{"compound": "3C-silicon carbide", "system": "Cd_C, charge state +4", "method": "PBEsol (partly with r2SCAN force constants) + T-matrix", "remark": "not checked against measurements; the defect's scattering is probably a little low; a weak resonance can come from the cell's size; from a small supercell, whose images affect the defect strongly", "phonon frequency at the scattering resonance [THz]": 1.6}